First-principles data

[hybrid DFT (HSE06)] o-hafnium dioxide (space group Pca2₁, #29), Ti dopant on a Hf site, N↑ − N↓ equivalent to 1 μB at q = +1 and 0 μB at q = 0 (remark: the same atoms are lower as another defect; such barriers missed their lab check, and real ones can be far lower): classical capture barrier from the configuration-coordinate curves (electron capture at charge +1) = 2.28 eV